## amorphous phase of In-Ga-Zn-O with 2:2:1 cation stoichiometry, O atom (bonded to 2 In, 1 Ga and 1 Zn; 3.62 Å from the defect) at interstitial H (charge -1; as a hydroxyl; nearest metals Zn at 2.3 Å, Ga at 2.4 Å, Ga at 2.4 Å, In at 2.8 Å and In at 2.9 Å)
LAK on r²SCAN geometries results
remark: such values missed their lab check; a learned potential made the glass; it may ionize in a larger cell; metals trap two of the electrons, and in HSE06 such forms are almost never as stable as charge +1
¹⁷O quadrupolar coupling constant C_Q: 3.13 MHz

## amorphous In-Ga-Zn oxide (In:Ga:Zn = 2:3:1), O atom (bonded to 1 In and 2 Ga at 1.83 to 2.09 Å), defect-free, quenched sample 1
r²SCAN with semicore states results
remark: such values missed their lab check; a learned potential made the glass
¹⁷O quadrupolar coupling constant C_Q: 4.52 MHz

## amorphous phase of In-Ga-Zn-O with 1:3:6 cation stoichiometry, O atom (bonded to 4 Zn; 3.66 Å from the defect) at an O vacancy holding one H (charge -1; as H on metal; the missing O was bonded to 2 Ga and 2 Zn; nearest metals Ga at 1.8 Å, Ga at 2.2 Å, Zn at 2.4 Å, Zn at 2.6 Å and Zn at 2.9 Å)
LAK on r²SCAN geometries results
remark: such values missed their lab check; a learned potential made the glass; metals trap two of the electrons, and in HSE06 such forms are almost never as stable as charge +1
¹⁷O quadrupolar coupling constant C_Q: -1.66 MHz

## amorphous InGaZnO4 (cooled at 270 K/ps), O atom (bonded to 1 In, 1 Ga and 1 Zn at 1.84 to 2.02 Å), defect-free, quenched sample 7
r2SCAN results
remark: such values missed their lab check; a learned potential made the glass
¹⁷O quadrupolar coupling constant C_Q: 5.03 MHz
quadrupole asymmetry parameter η: 0.31

## amorphous phase of In-Ga-Zn-O with 1:2:1 cation stoichiometry, O atom (bonded to 1 In and 3 Ga at 1.87 to 2.16 Å), defect-free, melt-quenched sample 1
r2SCAN results
remark: such values missed their lab check; a learned potential made the glass
¹⁷O quadrupolar coupling constant C_Q: 2.66 MHz
quadrupole asymmetry parameter η: 0.46

## amorphous phase of In-Ga-Zn-O with 1:1:2 cation stoichiometry, O atom (bonded to 1 In, 1 Ga and 2 Zn; 3.22 Å from the defect) at an O vacancy holding two H (charge +2; as one H on metal and a hydroxyl; the missing O was bonded to 2 In and 2 Zn; nearest metals Zn at 1.8 Å, In at 2.1 Å, In at 2.4 Å, Zn at 3.0 Å and Ga at 3.4 Å)
LAK on r²SCAN geometries results
remark: such values missed their lab check; a learned potential made the glass
¹⁷O quadrupolar coupling constant C_Q: 2.79 MHz

## amorphous In2O3, O atom (bonded to 4 In; 3.79 Å from the defect) (the higher in coupling of 2 such) at an O vacancy holding two H (charge 0; as two H on metals; the missing O was bonded to 4 In; nearest metals In at 2.0 Å, In at 2.2 Å, In at 2.3 Å, In at 2.6 Å and In at 3.7 Å)
LAK on r²SCAN geometries results
remark: such values missed their lab check; a learned potential made the glass; the sign means little, as η is near 1
¹⁷O quadrupolar coupling constant C_Q: 1.44 MHz

## amorphous phase of In-Ga-Zn-O with 2:1:1 cation stoichiometry, O atom (bonded to 2 In and 1 Ga; 3.04 Å from the defect) at an O vacancy (charge 0; the missing O was bonded to 3 In and 1 Zn; nearest metals Zn at 1.7 Å, In at 1.8 Å, In at 2.2 Å, In at 2.6 Å and Zn at 3.5 Å)
r2SCAN results
remark: such values missed their lab check; a learned potential made the glass
¹⁷O quadrupolar coupling constant C_Q: 4.46 MHz
quadrupole asymmetry parameter η: 0.52

## amorphous phase of In-Ga-Zn-O with 2:1:2 cation stoichiometry, O atom (bonded to 3 In and 1 Ga at 2.05 to 2.16 Å), defect-free, melt-quenched sample 4
r2SCAN results
remark: such values missed their lab check; a learned potential made the glass
¹⁷O quadrupolar coupling constant C_Q: -2.64 MHz
quadrupole asymmetry parameter η: 0.87

## amorphous In-Zn-O with In:Zn = 1:2, O atom (bonded to 1 In and 2 Zn; to 2 In and 2 Zn without the defect; 3.08 Å from the defect) at interstitial H (charge -1; as H on metal; nearest metals Zn at 1.5 Å, In at 2.2 Å, Zn at 2.5 Å, In at 2.6 Å and Zn at 2.8 Å)
HSE06 on r²SCAN geometries results
remark: such values missed their lab check; a learned potential made the glass; usually not the lowest form at this charge; includes a lasting rearrangement of the glass
¹⁷O quadrupolar coupling constant C_Q: -2.55 MHz

## amorphous In-Ga-Zn oxide (In:Ga:Zn = 4:1:1), O atom (bonded to 3 In and 1 Zn; 3.10 Å from the defect) at interstitial H (charge -1; as H on metal; nearest metals In at 1.9 Å, In at 2.2 Å, In at 2.5 Å, In at 2.6 Å and Zn at 3.2 Å)
LAK on r²SCAN geometries results
remark: such values missed their lab check; a learned potential made the glass; usually not the lowest form at this charge; includes a lasting rearrangement of the glass; the sign means little, as η is near 1
¹⁷O quadrupolar coupling constant C_Q: 1.73 MHz

## amorphous In-Ga-O with In:Ga = 3:1, O atom (bonded to 3 In; 3.09 Å from the defect) at an O vacancy holding one H (charge +1; as H on metal; the missing O was bonded to 1 In and 2 Ga; nearest metals Ga at 1.7 Å, In at 2.2 Å, Ga at 2.4 Å, Ga at 2.7 Å and Ga at 3.5 Å)
LAK on r²SCAN geometries results
remark: such values missed their lab check; a learned potential made the glass
¹⁷O quadrupolar coupling constant C_Q: 5.83 MHz

## amorphous phase of In-Ga-Zn-O with 1:1:4 cation stoichiometry, O atom (bonded to 1 In and 3 Zn; 2.83 Å from the defect) at an O vacancy holding two H (charge 0; as two H on metals; the missing O was bonded to 1 In and 3 Zn; nearest metals Zn at 1.9 Å, Zn at 2.1 Å, Zn at 2.3 Å, In at 2.6 Å and Zn at 3.1 Å)
r2SCAN results
remark: such values missed their lab check; a learned potential made the glass
¹⁷O quadrupolar coupling constant C_Q: 3.10 MHz
quadrupole asymmetry parameter η: 0.52

## amorphous phase of In-Ga-Zn-O with 1:3:2 cation stoichiometry, O atom (bonded to 2 Ga and 1 Zn; 2.63 Å from the defect) at an O vacancy holding one H (charge -1; as H on metal; the missing O was bonded to 1 In, 1 Ga and 1 Zn; nearest metals Zn at 1.5 Å, Ga at 1.6 Å, In at 2.4 Å, Ga at 3.1 Å and Zn at 3.3 Å)
HSE06 on r²SCAN geometries results
remark: such values missed their lab check; a learned potential made the glass; the structure isn't a minimum in HSE06; metals trap two of the electrons, and in HSE06 such forms are almost never as stable as charge +1
¹⁷O quadrupolar coupling constant C_Q: 4.22 MHz

## amorphous phase of In-Ga-Zn-O with 3:1:1 cation stoichiometry, O atom (bonded to 3 In and 1 Zn; to 4 In and 1 Zn without the defect; 2.92 Å from the defect) at an O vacancy (charge +2; the missing O was bonded to 2 In and 2 Zn; nearest metals Zn at 2.2 Å, Zn at 2.7 Å, In at 2.9 Å, Ga at 3.1 Å and Ga at 3.1 Å)
LAK on r²SCAN geometries results
remark: such values missed their lab check; a learned potential made the glass
¹⁷O quadrupolar coupling constant C_Q: 2.48 MHz

## amorphous In-Ga oxide (In:Ga = 1:1), O atom (bonded to 3 In and 1 Ga; 3.94 Å from the defect) at an O vacancy (charge +2; the missing O was bonded to 2 In and 1 Ga; nearest metals In at 2.1 Å, In at 2.7 Å, Ga at 3.0 Å, Ga at 3.1 Å and Ga at 3.2 Å)
r2SCAN results
remark: such values missed their lab check; a learned potential made the glass; includes a lasting rearrangement of the glass
¹⁷O quadrupolar coupling constant C_Q: 1.66 MHz
quadrupole asymmetry parameter η: 0.23

## amorphous In-Ga-O with In:Ga = 1:5, O atom (bonded to 3 Ga at 1.87 to 2.03 Å), defect-free, melt-quenched sample 1
r²SCAN with semicore states results
remark: such values missed their lab check; a learned potential made the glass
¹⁷O quadrupolar coupling constant C_Q: 6.29 MHz

## amorphous In-Zn oxide (In:Zn = 1:3), O atom (bonded to 1 In and 3 Zn; 2.70 Å from the defect) at interstitial H (charge -1; as H on metal; nearest metals Zn at 1.6 Å, Zn at 1.9 Å, In at 2.7 Å, Zn at 2.9 Å and Zn at 2.9 Å)
LAK on r²SCAN geometries results
remark: such values missed their lab check; a learned potential made the glass; usually not the lowest form at this charge; includes a lasting rearrangement of the glass; the sign means little, as η is near 1
¹⁷O quadrupolar coupling constant C_Q: 2.26 MHz

## amorphous In-Ga-Zn oxide (In:Ga:Zn = 4:2:3), O atom (bonded to 1 In and 2 Ga; 2.97 Å from the defect) at interstitial H (charge +1; as a hydroxyl; nearest metals Zn at 2.5 Å, Zn at 2.5 Å, In at 2.5 Å, Ga at 2.8 Å and Ga at 2.8 Å)
r2SCAN results
remark: such values missed their lab check; a learned potential made the glass
¹⁷O quadrupolar coupling constant C_Q: 5.63 MHz
quadrupole asymmetry parameter η: 0.42

## amorphous phase of In-Ga-Zn-O with 10:1:1 cation stoichiometry, O atom (bonded to 3 In and 1 Ga; 2.77 Å from the defect) at an O vacancy (charge 0; the missing O was bonded to 4 In; nearest metals In at 1.7 Å, In at 2.3 Å, In at 2.6 Å, In at 2.7 Å and Ga at 3.4 Å)
r2SCAN results
remark: such values missed their lab check; a learned potential made the glass; it may ionize in a larger cell
¹⁷O quadrupolar coupling constant C_Q: 2.31 MHz
quadrupole asymmetry parameter η: 0.55